compound	theory	shortest Si-Cu distance (adsorbate Si, surface Cu) [angstrom]
silicon adatom on the (111) surface of copper	rev-vdW-DF2	2.29